First-principles data

Task: estimate the HSE06 result for Se$_\text{Sn}^{0}$ (next to 5 S and 1 Se) in monoclinic W$_2$Sn$_2$S$_7$Se (Cm) (36-atom supercell).
Answer: density of states within about 0.4 eV of the Fermi level 0.199 states/eV per atom

Task: estimate the r²SCAN result for tetragonal Cs$_4$K$_4$TeSe$_3$ (I4mm).
Answer: mean electron mass 0.29 m_e